DFT results

According to ωB97M-V//r2SCAN+rVV10, the reaction SiCl2(g) + H* → SiHCl2* (insertion in a surface bond) at a surface Si atom at a step's edge on H-covered Si(001)-2×1 with unrebonded SB steps (4.73 nm² cell) (remark: not checked against measurements) has a precursor-state adsorption energy before reaction (negative = bound) of -0.41 eV and a reaction energy from separated reactants to product of -1.54 eV.

According to rev-vdW-DF2//r2SCAN+rVV10, the ligand transfer O* + NbF5 → O-NbF4* + F*, which hands F to a top Si atom (originally bonded to 4 O) on amorphous SiO2 with 1.4 free OH per nm² (1.45 nm² cell) (remark: not checked against measurements; one patch of a glass that a learned potential made; the site is in a strained three-membered ring; the surface is metastable, as it has a lower form) has an adsorption energy of the unreacted molecule (negative = exothermic) of -0.85 eV, a reaction energy relative to the separated reactants of -1.18 eV and a reaction energy from the separated reactants to the product, at the best site found of -1.98 eV.

According to ωB97M-V//r2SCAN+rVV10, the reaction B2H6(g) → BH3* + BH3(g) (dissociative adsorption; one BH3 stays on the Si atom) at the two atoms of one dimer (bare Si and bare Ge) on otherwise H-passivated Si(001)-2×1 surface (lateral cell area of 2.36 nm²) (remark: not checked against measurements) has a precursor-state adsorption energy before reaction (negative = bound) of -0.43 eV, an E(separated products) − E(separated reactants) of 0.60 eV and a reaction energy at the most stable site found, from separated reactants to separated products of 0.02 eV.